DFT results

an extra Al atom in amorphous Ru80P20 (relaxed from the largest voids, mean over sites) was studied in PBEsol on r2SCAN geometries (remark: not checked against measurements; a learned potential made the glass), where its E_sol (ref. bulk Al) equals -0.59 eV.
C at an interstitial site in AlTi in P4/mmm, tetragonal (C incorporated from CH4 with loss of H2, at its preferred site coordinated to 2 Al and 4 Ti) was studied in r²SCAN (remark: not checked against measurements; run without spin, though r2SCAN would give the crystal moments), where its dissolution energy neglecting zero-point vibrations equals 0.57 eV and its E_sol (with ZPE) equals 0.02 eV.
One triplet O2 molecule in hydrogenated amorphous silicon carbonitride (SiCN:H) with 21% H (modelled as Si46N32C26H28) (at one cell's lowest site, centred 2.49 Å from the nearest atom of the undisturbed glass, closest contact O to H 2.44 Å) was studied in PBE0-D3(BJ) on r2SCAN+rVV10 geometries (remark: not checked against measurements; the glass is a bond-switching model; the search can miss sites where the gas takes an electron or reacts; for the intact gas, which may also react with the glass), where its E_sol (vs. free gas, < 0 if bound) equals -0.19 eV.
Within r²SCAN, an extra Ag atom in amorphous TaN (relaxed from the largest voids, mean over sites) (remark: not checked against measurements; a learned potential made the glass; the glass settled further at some sites) is found to have an E_sol (ref. bulk Ag) of 1.65 eV.
Within r²SCAN, an extra Mn atom in amorphous SiO2 (charge +2, Fermi level at mid-gap, mean over cells' lowest sites) (remark: not checked against measurements; a learned potential made the glass) is found to have an E_sol (ref. bulk Mn) of 2.08 eV and a formation energy with μ_Mn set to the energy of an isolated Mn atom of -1.14 eV.
Pt on N's site in Ti2N in P42/mnm was studied in r²SCAN (remark: not checked against measurements), where its defect formation energy of dissolved Pt, chemical potentials set by bulk Pt and N2 equals 6.65 eV.
Au on the Ta site in TaSi2 in P6222, hexagonal (element-rich limits at μi = μi(pure element) or where a vacancy formation energy reaches zero, other compounds neglected) was studied in PBEsol on r2SCAN geometries (remark: not checked against measurements), where its E_sol(Au), Ta-rich, μ_Au = E_bulk(Au) equals 3.57 eV and its E_sol(Au), Si-rich, μ_Au = E_bulk(Au) equals 1.82 eV.
Cl at an interstitial site in Pt in Fm-3m, cubic (most favorable site, Cl 4-fold coordinated to Pt, μ_Cl referenced to HCl consumed and H2 formed) was studied in PBEsol on rescaled r2SCAN geometries (remark: not checked against measurements; run without spin, though r2SCAN would give the crystal moments; the small cell strains the interstitial, raising its energy), where its dissolution energy neglecting zero-point vibrations equals 6.36 eV and its ZPE-corrected solution energy (ZPE from r2SCAN) equals 6.39 eV.
Cu interstitial in a-Zr2Al2O7 (q = +2 e, Fermi level in mid-gap, arithmetic mean over the global-minimum sites of the cells) was studied in DD-PBE0 on r2SCAN geometries (remark: not checked against measurements; a learned potential made the glass; the glass settled further in some cells), where its formation energy with μ_Cu set to the energy of an isolated Cu atom equals -2.35 eV.
H trapped at a vacancy of Mo in MoN in Pnma, orthorhombic (H coordinated by 1 N, vacancy formation energy included, H referenced to H2 gas and removed Mo to elemental Mo) was studied in r²SCAN (remark: not checked against measurements; the defect's cell may have distorted, which slightly raises its energy), where its dissolution energy neglecting zero-point vibrations equals 1.32 eV and its E_sol (with ZPE) equals 1.48 eV.
Within PBE0-D3(BJ) on r2SCAN+rVV10 geometries, one CH4 molecule in organosilica glass (SiCOH) with equimolar CH3 and Si (model composition Si22C22O33H66) (lowest-energy site in one cell, centered 2.48 Å from the nearest atom of the pristine glass, shortest H–H contact 2.23 Å) (remark: not checked against measurements; the glass is a bond-switching model) is found to have an E_sol (vs. free gas, < 0 if bound) of -0.22 eV.
Pt on the Ti site in TiN in Fm-3m, cubic was studied in RPBE on r2SCAN geometries (remark: not checked against measurements), where its solution energy of Pt relative to bulk Pt and bulk Ti equals 6.99 eV.